Simulation summary

HSE06@PBE predicts that the α-RbC₂N₃(010) surface (film thickness 9.8 Å) has a calculated E_gap of 5.57 eV.
rev-vdW-DF2 predicts that a neutral tungsten antisite on the sulfur site (next to 3 Mo) in MoWS₄ (P6̄m2) (24-atom simulation cell, with respect to the elemental phases) has a formation energy E_f of 6.25 eV.
GGA-PBE predicts that the β-silver telluride(001) surface (P2₁/c) (film thickness 3.9 Å) has a specific surface energy of 0.19 J/m².
HSE06@PBE predicts that Pb₅S₄Se (C2/m) has a calculated maximum bandgap in the neighbourhood of the Fermi energy of 0.576 eV and a calculated energy gap between occupied and unoccupied states of 0.576 eV.
GGA-PBEsol predicts that Ti₂Zr (P6̄m2) has a mean atomic volume of 18.3 Å3/atom.
revPBE gives the t-hafnium oxide(100) surface (film thickness 7.2 Å) a specific surface energy of 0.86 J/m².
BLYP gives the AlCoFe₂(110) surface (P4/mmm) (film thickness 5.8 Å) (remark: doubtful: it includes the strain energy of another functional's geometry) a specific surface energy of 1.52 J/m².
GGA-PBE predicts that NbHf₂RuO₈ (Cmm2) has an a of 6.796 Å, a unit-cell parameter b of 6.812 Å and a c of 6.278 Å.